With PBEsol on HSE06 geometries, we obtain for a regular Si-Si bond with added F (charge +1; 0.6 Å into the Si from the interface; nearest its centre are Si at 0.6 Å, O at 1.3 Å and O at 1.9 Å) in a stack of model 3 of the SiO₂/Si(001) interface (remark: atoms' shifts narrowly missed their lab check; one small model of the interface; the passivant doesn't stay bonded at the defect; the named bond stays whole, and another breaks) a Si 2p ΔBE due to the defect (initial state, single atom, r = 0.6 Å from the defect centre) of 0.51 eV, an O 1s ΔBE due to the defect (initial state, single atom, r = 1.3 Å from the defect centre) of 0.41 eV, an O 1s ΔBE due to the defect (initial state, single atom, r = 1.9 Å from the defect centre) of 0.40 eV, a Si 2p ΔBE due to the defect (initial state, single atom, r = 2.1 Å from the defect centre) of 0.41 eV, a Si 2p ΔBE due to the defect (initial state, single atom, r = 2.8 Å from the defect centre) of 0.40 eV and a Si 2p ΔBE due to the defect (initial state, single atom, r = 2.9 Å from the defect centre) of 0.33 eV.
Calculations on a C dangling bond (backed by three Si, a C adatom over a second-layer C) with added F (charge 0; 1.1 Å into the amorphous SiO2 from the interface at the Si face (0001) of 4H-SiC; nearest its centre are C at 0.7 Å, F at 0.7 Å and Si at 2.5 Å) in a stack of SiO₂ on polar 4H-SiC surfaces with PBEsol on HSE06 geometries (remark: atoms' shifts narrowly missed their lab check; one small model of the interface) yield a Si 2p ΔBE due to the defect (initial state, single atom, r = 3.9 Å from the defect centre) of -0.10 eV.